orthorhombic TlIBr (Pnna, no. 52), wavelength: 355, thickness: 2000, diameter: 50, bias: 3, gap: HSE06, bands: semilocal by HSE06, with r²SCAN's spin-orbit correction → calculated band gap in the photodiode 1.82 eV
CsNbCl6 (C2/c), wavelength: 330, thickness: 2000, diameter: 50, bias: 3, gap: HSE06, bands: semilocal by HSE06, with r²SCAN's spin-orbit correction → calculated band gap in the photodiode 3.38 eV
K2CdSnO4 (C2) by HSE06, with r²SCAN's spin-orbit correction → calculated band gap in the photodiode 3.23 eV
tetragonal SnGa4Sb2Se (I-42m, no. 121) by HSE06, with r²SCAN's spin-orbit correction → calculated band gap in the photodiode 0.56 eV
monoclinic In2Te2S (Cc, no. 9), wavelength: 405, thickness: 500, diameter: 20, bias: 1.2, gap: HSE06, bands: semilocal by HSE06, with r²SCAN's spin-orbit correction → calculated band gap in the photodiode 1.83 eV
monoclinic Ga2ZnTeS3 (P2/m, no. 10) by HSE06, with r²SCAN's spin-orbit correction → calculated band gap in the photodiode 1.20 eV
beta-MoAg2O4 by HSE06, with r²SCAN's spin-orbit correction → calculated band gap in the photodiode 3.57 eV
wurtzite-kesterite ZnAg2SiS4 by HSE06, with r²SCAN's spin-orbit correction → calculated band gap in the photodiode 2.95 eV
tetragonal Ba2TeF2 (I4/mmm, no. 139) by HSE06, with r²SCAN's spin-orbit correction → calculated band gap in the photodiode 2.93 eV
Ca4SbBr5 (C2/m) by HSE06, with r²SCAN's spin-orbit correction → calculated band gap in the photodiode 1.97 eV
ScAl3N4 (Amm2) by HSE06, without spin-orbit coupling → calculated band gap in the photodiode 4.13 eV
orthorhombic LiNaTe (Pnma, no. 62), wavelength: 315, thickness: 2000, diameter: 80, bias: 5, gap: HSE06, bands: semilocal, hole mobility: 1 by HSE06, with r²SCAN's spin-orbit correction (remark: with an input set by hand) → calculated band gap in the photodiode 3.24 eV